Simulation summary

Crystal & Symmetry & Case & Method & Remark & Surface energy γ [J/m^2] \\
\hline
Zr$_{2}$Nb$_{2}$C$_{3}$ & R$\bar{3}$m, rhombohedral & (11$\bar{2}$0) facet, 6.4 Å film & DFT-LDA & doubtful: it includes the strain energy of another functional's geometry & 3.18 \\
B2 ScIr & Pm$\bar{3}$m, cubic & (110) facet, 13.5 Å film & r²SCAN & - & 1.99 \\
Sr$_{2}$SiO$_{4}$ & P2$_{1}$/m, monoclinic & (110) facet, 7.7 Å film & DFT-LDA & doubtful: it includes the strain energy of another functional's geometry & 1.20 \\
WCr$_{5}$ & C2/m, monoclinic & (100) facet, 8.6 Å film & GGA-PBEsol & - & 3.72 \\
ZrOsAs & P-62m & (10-10) surface, 5.7 Å film & r²SCAN & - & 2.08 \\
Ag4Cu & P4/mmm & (110) surface, 8.1 Å film & r²SCAN & - & 1.07 \\
Ta$_{4}$W$_{5}$ & P$\bar{3}$m1, trigonal & (10$\bar{1}$0) facet, 11.7 Å film & GGA-PBEsol & - & 3.61 \\
ZrTaSi & I4/mmm & (001) surface, 14.6 Å film & r²SCAN & - & 1.86 \\